First-principles data

HfO4Zr [Pc], complex of F incorporated on the O sublattice and La incorporated on the Hf sublattice (FO–LaHf), polar orthorhombic phase, Hf and Zr in alternate (001) planes, charge -1, spin 1/2, on the O site with 1 Hf and 2 Zr at a mean 2.11 Å, about C1 symmetry, nucleus: Zr with 7 O at 2.07 to 2.21 Å, 3.31 Å from the atom with the most spin by r2SCAN on HSE06 geometries (remark: hardly checked against measurements for such a metal; the orbital term is left out, and may be large; the isotropic part lacks core polarization; in a test radical the isotropic part was over 25% off the all-electron value) → axial ⁹¹Zr hyperfine coupling b (A∥ = a + 2b) -3.33 MHz
m-O2Zr, complex of C incorporated on the O sublattice and N incorporated on the O sublattice (CO–NO), charge 0, spin 1/2, on the O site with 4 Zr at a mean 2.21 Å and the O site with 3 Zr at a mean 2.09 Å, about C1 symmetry, nucleus: Zr with 5 O at 2.03 to 2.46 Å, 1 C at 2.13 Å and 1 N at 2.15 Å, 2.15 Å from the atom with the most spin by r2SCAN on HSE06 geometries (remark: this charge is never the stable one; the isotropic part lacks core polarization; in a test radical the isotropic part was over 25% off the all-electron value) → axial ⁹¹Zr hyperfine coupling b (A∥ = a + 2b) -0.67 MHz